Calculations on monoclinic Ba4CdZnP4 (Cm) with r2SCAN+rVV10 yield a net magnetic moment μ of 0.00 μB per atom.
Calculations on rhombohedral DyBS3 (R-3) with r2SCAN+rVV10 (remark: 4f moments left out) yield a net magnetic moment μ of 0.00 μB per atom.
Calculations on triclinic Y(OH)2F (P-1) with r2SCAN+rVV10 yield a net magnetic moment μ of 0.00 μB per atom.
With r2SCAN+rVV10, we obtain for tetragonal AgZnNbSe4 (P-42m) a net magnetic moment μ of 0.00 μB per atom.
Calculations on Na2SiN2 (P42/mcm) with HSE06 yield a net magnetic moment μ of 0.00 μB per atom.
With r2SCAN, we obtain for CeZr2GeO8 (I-42m) a net magnetic moment μ of 0.00 μB per atom.
Calculations on monoclinic CuGeTeO6 (Pc) with r2SCAN yield a net magnetic moment μ of 0.00 μB per atom.
With r2SCAN, we obtain for pyrite-type OsTe2 a net magnetic moment μ of 0.00 μB per atom.
Calculations on Pb2Mn7O9 (Immm) with r2SCAN+U (remark: the magnetic order is undecided) yield a net magnetic moment μ of 0.25 μB per atom.
Calculations on orthorhombic SiO2 (C222_1) with r2SCAN0 yield a net magnetic moment μ of 0.00 μB per atom.
With r2SCAN, we obtain for hexagonal AgMo3Te3 (P6_3/m) a net magnetic moment μ of 0.00 μB per atom.
Calculations on monoclinic EuH2B2O5 (Cm) with r2SCAN (remark: the magnetic order is undecided) yield a net magnetic moment μ of 0.70 μB per atom.
With r2SCAN, we obtain for orthorhombic BaCaAl4O8 (Imm2) a net magnetic moment μ of 0.00 μB per atom.
With PBE, we obtain for orthorhombic LiLaGdTe3 (Cmcm) a net magnetic moment μ of 0.00 μB per atom.
Calculations on tetragonal Na2MnAsCl (P4/nmm) with PBE yield a net magnetic moment μ of 0.00 μB per atom.
With PBE, we obtain for hexagonal Nb3Ni3Si2B (P-62m) a net magnetic moment μ of 0.00 μB per atom.